At the GGA-PBEsol level, a neutral V(Ca) center in cubic Ba₃Ca (Fm-3m) (32-atom cell) shows a mean outward shift of the defect site's first shell of neighbours of -0.119 Å and a largest shift of a host atom of 0.233 Å.
According to r²SCAN, a neutral Pd vacancy in LaPdNiSb2 (P4/nmm) (30-atom cell) has a mean outward shift of the defect site's first shell of neighbours of -0.059 Å and a largest shift of a host atom of 0.060 Å.
At the r²SCAN level, a neutral V(Se) center in tetragonal Li₂RaGeSe₄ (I-42m) (32-atom cell) shows a mean outward shift of the defect site's first shell of neighbours of 0.106 Å and a largest shift of a host atom of 0.407 Å.
According to r²SCAN, a neutral V(Ca) center in tetragonal K₂Ca₂PAs (P4mm) (24-atom cell) has a mean outward shift of the defect site's first shell of neighbours of 0.172 Å and a largest shift of a host atom of 0.517 Å.
At the r²SCAN level, a neutral V(Mg) center in monoclinic LiMgFeO₃ (C2) (36-atom cell) shows a mean outward shift of the defect site's first shell of neighbours of 0.137 Å and a largest shift of a host atom of 0.238 Å.
At the r²SCAN level, a neutral V(Ge) center in trigonal SnGeSi₆ (P3m1) (32-atom cell) shows a mean outward shift of the defect site's first shell of neighbours of -0.018 Å and a largest shift of a host atom of 0.261 Å.
At the r²SCAN level, a neutral Ag(Ca) center in tetragonal CaLa₄Ag₅ (P4/mmm) (40-atom cell) shows a mean outward shift of the defect site's first shell of neighbours of -0.227 Å and a largest shift of a host atom of 0.234 Å.
According to r²SCAN, a neutral Sc vacancy (12-fold site) in Sc4CSe3 (Cmmm) (32-atom cell) (remark: doubtful: a label or description may not fit the structure that was computed) has a mean outward shift of the defect site's first shell of neighbours of 0.266 Å.
At the r²SCAN level, a neutral V(In) center in orthorhombic Ti₃InO (Cmcm) (30-atom cell) shows a mean outward shift of the defect site's first shell of neighbours of -0.057 Å and a largest shift of a host atom of 0.221 Å.
According to r²SCAN, a neutral V(Se) center (site 2 of 3) in wurtz-stannite AgCd₂GaSe₄ (Pmn2₁) (32-atom cell) has a mean outward shift of the defect site's first shell of neighbours of -0.576 Å and a largest shift of a host atom of 1.413 Å.
At the r²SCAN level, a neutral Mg(Y) center in trigonal Mg₃Y₃Pt₂Cu (P31m) (27-atom cell) shows a mean outward shift of the defect site's first shell of neighbours of -0.044 Å and a largest shift of a host atom of 0.142 Å.
According to r²SCAN, a neutral As(Ti) center in hexagonal TiCrAs (P-62m) (27-atom cell) (remark: doubtful) has a mean outward shift of the defect site's first shell of neighbours of -0.018 Å and a largest shift of a host atom of 0.669 Å.
At the r²SCAN level, a neutral Ag vacancy in PtAgF6 (P-31c) (48-atom cell) shows a mean outward shift of the defect site's first shell of neighbours of 0.047 Å and a largest shift of a host atom of 0.130 Å.
According to r²SCAN, a neutral V(Au) center (site 4 of 4) in monoclinic Au₈Cu₃ (C2/m) (33-atom cell) has a mean outward shift of the defect site's first shell of neighbours of -0.085 Å and a largest shift of a host atom of 0.183 Å.
According to r²SCAN, a neutral V(Mo) center (next to 8 Ge and 2 Si) in monoclinic Mo₂SiGe₃ (Cm) (36-atom cell) has a mean outward shift of the defect site's first shell of neighbours of -0.030 Å and a largest shift of a host atom of 0.075 Å.
At the r2SCAN+rVV10 level, a neutral S vacancy (next to 2 Nb and 1 Ni) in NiNb2S6 (C2/m) (27-atom cell) shows a mean outward shift of the defect site's first shell of neighbours of 0.048 Å and a largest shift of a host atom of 0.283 Å.